Formula & Symmetry & Case & Theory & Remark & Result \\
\hline
Al5Ga2P5As2 & Cm, No. 8 & neutral Al vacancy defect (VAl) (site 5 of 5), 28-atom supercell & DFT (LDA) & doubtful & net spin moment of the cell 0.175 μB; largest spin moment on one atom 0.045 μB \\
barium iron niobium oxide (Ba2FeNbO6) & Fm-3m, No. 225 & N-for-O substitution (NO), site fraction 1/24 & DFT-r2SCAN & not the ground state & net spin moment of the cell 19 μB; largest spin moment on one atom 4.058 μB \\
AcCN2F & P21/m, No. 11 & neutral F vacancy defect (VF), 40-atom supercell & TM & - & net spin moment of the cell 1 μB; largest spin moment on one atom 0.085 μB \\
zinc oxide (ZnO) & P3m1, No. 156 & Cu-for-Zn substitution (CuZn), site fraction 1/18 & DFT-r2SCAN & - & net spin moment of the cell 0.999 μB; largest spin moment on one atom 0.617 μB \\
scandium indium aluminum nitride (ScIn3Al4N8) & P3m1, No. 156 & Cd-for-Al substitution (CdAl) (site 2 of 4), doped with 8.33% cadmium & PBEsol+SOC & doubtful & net spin moment of the cell 0.365 μB; largest spin moment on one atom 0.051 μB; largest orbital moment on one atom, in size 0.001 μB \\
RbBC4N4 & I41/a, No. 88 & neutral C on the B site (CB), 40-atom supercell & DFT-r2SCAN & - & net spin moment of the cell 1 μB; largest spin moment on one atom 0.046 μB \\
scandium vanadium iridium boride (Sc2VIr5B2) & P4/mbm, No. 127 & C-for-B substitution (C_B), site fraction 1/8 & DFT-PBEsol & doubtful & net spin moment of the cell 1.888 μB \\
SrPdF6 & R-3 & S substituting for F, 1 in 24 & DFT-r2SCAN & - & net spin moment of the cell 1 μB; largest spin moment on one atom 0.559 μB \\
KP2BiSe6 & P21, No. 4 & Sn-for-Bi substitution (SnBi), site fraction 1/4 & BEEF-vdW & - & net spin moment of the cell 0.999 μB; largest spin moment on one atom 0.145 μB \\
15R-SiC & - & Ag-for-Si substitution (AgSi) (site 2 of 5), site fraction 1/20 & r²SCAN+rVV10 & - & net spin moment of the cell 1 μB; largest spin moment on one atom 0.171 μB \\
ferroelectric LiTaO3 & R3c & Sc substituting for Ta, 1 in 14 & PBEsol+U & - & net spin moment of the cell 2 μB; largest spin moment on one atom 0.530 μB \\
Rb3OI & P63/mmc, No. 194 & S-for-I substitution (SI), site fraction 1/6 & DFT-r2SCAN & - & net spin moment of the cell 1 μB; largest spin moment on one atom 0.183 μB \\
rhombohedral CuScO2 & - & Nb-for-Sc substitution (NbSc), site fraction 1/7 & mBJ & doubtful & net spin moment of the cell 2 μB; largest spin moment on one atom 1.623 μB \\
Cs2ZnPo2 & C2/c & Ba substituting for Cs, 1 in 12 & DFT-PBEsol & doubtful: the moment doesn't fit the electron count, so bands are partly filled on this k-mesh & net spin moment of the cell 0.777 μB; largest spin moment on one atom 0.138 μB \\
CdNa2GeSe4 & I-4, No. 82 & neutral Na vacancy defect (VNa) (site 1 of 2), 32-atom supercell & SCAN+rVV10 & doubtful: the moment doesn't fit the electron count, so bands are partly filled on this k-mesh & net spin moment of the cell 0.865 μB; largest spin moment on one atom 0.048 μB \\
InAl5Sb6 & P3m1 & Ge substituting for In, 1 in 4 & vdW-DF2 & doubtful: the moment doesn't fit the electron count, so bands are partly filled on this k-mesh & net spin moment of the cell 0.555 μB; largest spin moment on one atom 0.060 μB \\
barium yttrium gold oxide (Ba2YAuO6) & Fm-3m, No. 225 & N-for-O substitution (NO), site fraction 1/24 & DFT-HSE06 & - & net spin moment of the cell 1 μB; largest spin moment on one atom 0.740 μB \\
Cu2AgPS4 & Pmn21, No. 31 & Co-for-Ag substitution (CoAg), site fraction 1/4 & vdW-DF2 & - & net spin moment of the cell 2 μB; largest spin moment on one atom 1.659 μB \\
CsLi2BiBr6 & R-3 & Pd substituting for Li, 1 in 6 & DFT-PBEsol & - & net spin moment of the cell 1 μB; largest spin moment on one atom 0.612 μB \\
rhombohedral LaAlO3 & R-3c & Ag substituting for Al, 1 in 8 & DFT-PBEsol & - & net spin moment of the cell 2 μB; largest spin moment on one atom 0.782 μB \\
Al2Ga3N2P3 & Cm, No. 8 & neutral Ga vacancy defect (VGa) (site 2 of 3), 30-atom supercell & DFT-PBEsol & doubtful & net spin moment of the cell 0.324 μB; largest spin moment on one atom 0.038 μB \\
Hf2S3Se & P3m1, No. 156 & Ta-for-Hf substitution (TaHf) (site 4 of 4), site fraction 1/12 & r²SCAN+D3(BJ)-ATM & doubtful: the moment doesn't fit the electron count, so bands are partly filled on this k-mesh & net spin moment of the cell 0.625 μB; largest spin moment on one atom 0.247 μB \\
calcium magnesium oxide (CaMg3O4) & Cmmm, No. 65 & Bi-for-Ca substitution (BiCa), site fraction 1/6 & revTPSS & - & net spin moment of the cell 1 μB; largest spin moment on one atom 0.301 μB \\
cadmium iron oxide (CdFe2O4) & I41/amd, No. 141 & neutral Fe vacancy defect (VFe), 28-atom supercell & BLYP & doubtful & net spin moment of the cell 0.341 μB; largest spin moment on one atom 3.843 μB \\
potassium tantalum niobium oxide (K3TaNb2O9) & Pm, No. 6 & neutral Nb vacancy defect (VNb) (site 1 of 2), 30-atom supercell & DFT-PBEsol & doubtful: the moment doesn't fit the electron count, so bands are partly filled on this k-mesh & net spin moment of the cell 4.875 μB; largest spin moment on one atom 0.686 μB \\
Al3As2Sb & Pm, No. 6 & neutral As vacancy defect (VAs) (site 3 of 4), 48-atom supercell & mTASK & - & net spin moment of the cell 0.992 μB; largest spin moment on one atom 0.156 μB \\
Sr3AsClBr2 & P4/mmm, No. 123 & S-for-Br substitution (SBr), site fraction 1/8 & DFT-r2SCAN & doubtful & net spin moment of the cell 0.424 μB; largest spin moment on one atom 0.040 μB \\
rubidium magnesium bismuth chloride (RbMgBiCl6) & P312, No. 149 & neutral interstitial H atom (H_i), 27-atom supercell & DFT (LDA) & - & net spin moment of the cell 1 μB; largest spin moment on one atom 0.704 μB \\
Fe3Ge & Pm-3m & As substituting for Ge, 1 in 8 & DFT-PBEsol & doubtful & net spin moment of the cell 49.21 μB \\
calcium iridium oxide (Ca4IrO6) & R-3c, No. 167 & Sb-for-Ca substitution (SbCa) (8-fold site), site fraction 1/16 & DFT-r2SCAN & - & net spin moment of the cell 3 μB; largest spin moment on one atom 0.462 μB \\
magnesium manganese oxide (Mg3MnO4) & Cmmm, No. 65 & Ni-for-Mn substitution (NiMn), site fraction 1/8 & N12 & - & net spin moment of the cell 3 μB; largest spin moment on one atom 4.332 μB \\
ZrNb4CrC6 & P2/m & neutral C vacancy (site 1 of 4), 24-atom cell & DFT-HSE06 & not the ground state; doubtful: the result may owe much to the strain of another method's geometry & net spin moment of the cell 4.458 μB; largest spin moment on one atom 2.478 μB \\